Simulation summary

Compound  Space group  Case  Theory  Remark  Result  observed
Cs2PbCl2Br2  I4/mmm  -  DFT-PBEsol  -  softest optical mode frequency at q = 0 (negative if unstable) 20.29 cm^-1  -
rocksalt CeN  -  (110) face, 3.5 Å film  DFT-r2SCAN  doubtful: two programs disagree under PBEsol  density of electronic states g(E) within roughly 0.2 eV on either side of the Fermi level 4.007 states/eV per atom  -
UCo3  C2/m  Rh on the Co site (site 1 of 3), 1 in 27  DFT-PBEsol  -  ΔE_sub 0.0 eV  -
ZrNiZn3  P-1  Cd on the Zn site (6-fold site), 1 in 18  DFT-r2SCAN  -  ΔE_sub 0.5 eV  -
NiAu2Sb6  P-31m  (11-20) face, 10.2 Å film  PET-OMat-S (machine-learned potential)  -  E_surf 0.5 J m-2  -
BaPb2PdO4  I4/mmm  -  DFT-HSE06  doubtful: it includes the strain energy of another functional's geometry  heat of formation -1.1 eV per atom  -
orthorhombic Cr2B  -  (010) face, 5.5 Å film  DFT-r2SCAN  -  WF 4.0 eV  Cr2B (Fddd): work function = 2.46 eV (extrapolated to 0 K from linear high-temperature dependence)
ZrAu2Al2  P4/nmm  -  DFT-PBEsol  -  bulk elastic modulus 137 GPa  -